Calculated properties

compound & symmetry & functional & magnetic moment [μB per atom] \\
\hline
La-Cr-Al compound La₂CrAl₃ & P6₃/mmc & r2SCAN & 0.00 \\
La₁₁Co₄Ge₆ (lanthanum cobalt germanide) & C2/m & r2SCAN & 0.09 \\